First-principles data

(1 1 0)-oriented Ba2Cu3Ag surface [Imm2]; r2SCAN meta-GGA; E_vac − E_F: 2.6 eV
Li15CuNi4(PO4)8 [P1]; r2SCAN+U; volume per atom: 11 Å3/atom
Co16SbO3(TeO3)7F16 [Pm]; r2SCAN+U; highest magnetic moment on any atom: 2.66 μB; magnetisation μ_0M: 0.01 T; energy change from FM to the most stable non-FM ordering: -14 meV per magnetic atom
Sc4GeP2Se [P4/mmm], (001) surface; the study of adsorption in HSE06+D4 (starting from r2SCAN's structures) (remark: on one of two sides that nearly tie); HSE06-D4 adsorption energy of CO: -0.76 eV; E_ads(H) − E_ads(CO) (HSE06+D4): 0.74 eV
Zr3Pb2C2 [R-3m]; DFT (PBEsol); formation enthalpy: -0.7 eV per atom
Cs2CuAsSe4 [I-4]; HSE06 hybrid DFT; theoretical bandgap energy: 1.7 eV
La2SnO [C2/c]; HSEsol; volume per atom: 27 Å3/atom
Mg9PdSi10P20 [I-4]; DD-r2SCANH with spin-orbit coupling; theoretical bandgap energy: 1.2 eV
Ba2Be2O3Te [R32]; HSE06 hybrid DFT; formation enthalpy: -2.6 eV per atom
Hf4Zr5N10 [P63/mmc]; r2SCAN meta-GGA; volume per atom: 12 Å3/atom
Ra3AcHf2Zr2O12 [Pn-3m]; r2SCAN meta-GGA; rigidity modulus: 82 GPa; elastic modulus: 211 GPa
(10-12)-oriented TiP surface [P63/mmc]; r2SCAN meta-GGA; E_vac − E_F: 3.4 eV